Calculated properties

monoclinic Ga1 O5 Os1 Sr1 (C2/c) was studied in r2SCAN, where its theoretical density equals 6.79 g cm⁻³, its signed distance to the hull of all other phases (positive above) equals -6 meV atom⁻¹ and its crystal binding energy relative to isolated atoms equals 5.40 eV/atom.

orthorhombic Zr3N4 (zirconium(IV) nitride) (Pnma) was studied in r2SCAN, where its theoretical density equals 6.62 g cm⁻³, its signed distance to the hull of all other phases (positive above) equals 70 meV atom⁻¹ and its crystal binding energy relative to isolated atoms equals 6.91 eV/atom. Experimentally, Zr3N4 (phase not stated) has a density of 5.9 g/cm³.

Within r2SCAN+rVV10, triclinic PdCl2 (palladium(II) chloride) (P-1) is found to have a theoretical density of 4.36 g cm⁻³, a signed distance to the hull of all other phases (positive above) of 14 meV atom⁻¹ and a crystal binding energy relative to isolated atoms of 3.05 eV/atom. Experimentally, PdCl2 (orthorhombic, Pnnm) has a density of 4 g/cm³ (291 K). Experimentally, PdCl2 (phase not stated) has a cohesive energy of 2.83 eV per atom (heats of formation).

Within r2SCAN, trigonal Ca1 F6 La1 Li1 (P3) is found to have a theoretical density of 4.47 g cm⁻³, a signed distance to the hull of all other phases (positive above) of 51 meV atom⁻¹ and a crystal binding energy relative to isolated atoms of 5.50 eV/atom.

hexagonal Ce1 Co3 Si2 (P6/mmm) was studied in PBE, where its theoretical density equals 7.39 g cm⁻³, its signed distance to the hull of all other phases (positive above) equals 22 meV atom⁻¹, its crystal binding energy relative to isolated atoms equals 5.40 eV/atom and its total density of states (TDOS) at E_F equals 0.71 per eV per atom.

Within r2SCAN+rVV10, orthorhombic Cs1 In1 O6 Pb2 (Cmcm) is found to have a theoretical density of 6.20 g cm⁻³, a signed distance to the hull of all other phases (positive above) of 28 meV atom⁻¹ and a crystal binding energy relative to isolated atoms of 4.03 eV/atom.

cubic Bi1 Li2 Y1 (Fm-3m) was studied in r2SCAN, where its theoretical density equals 6.03 g cm⁻³, its signed distance to the hull of all other phases (positive above) equals 330 meV atom⁻¹ and its total density of states (TDOS) at E_F equals 0.75 per eV per atom.

cubic Cd2 Pd1 Rh1 (Fm-3m) was studied in r2SCAN, where its theoretical density equals 10.91 g cm⁻³, its crystal binding energy relative to isolated atoms equals 3.24 eV/atom and its total density of states (TDOS) at E_F equals 0.18 per eV per atom.

orthorhombic Ag1 F7 Ru1 (Imma) was studied in PBE, where its theoretical density equals 3.35 g cm⁻³, its signed distance to the hull of all other phases (positive above) equals -25 meV atom⁻¹, its crystal binding energy relative to isolated atoms equals 3.49 eV/atom and its total density of states (TDOS) at E_F equals 0.16 per eV per atom.

Within r2SCAN, CsCr5Se8 (Immm) is found to have a theoretical density of 5.38 g cm⁻³, a signed distance to the hull of all other phases (positive above) of 21 meV atom⁻¹ and a crystal binding energy relative to isolated atoms of 3.68 eV/atom.

Within r2SCAN, trigonal Ge (germanium) (P-3m1) is found to have a theoretical density of 5.29 g cm⁻³, a signed distance to the hull of all other phases (positive above) of 127 meV atom⁻¹, a crystal binding energy relative to isolated atoms of 3.75 eV/atom and a total density of states (TDOS) at E_F of 0.13 per eV per atom. In experiments on Ge (diamond structure, Fd-3m), the cohesive energy is 3.85 eV per atom (single crystal). In experiments on Ge (diamond type, Fd-3m), the density is 5.35 g/cm³.

Within r2SCAN+rVV10, orthorhombic Cl3 Li1 Pb1 (Pnma) is found to have a theoretical density of 4.52 g cm⁻³, a signed distance to the hull of all other phases (positive above) of 47 meV atom⁻¹ and a crystal binding energy relative to isolated atoms of 3.41 eV/atom.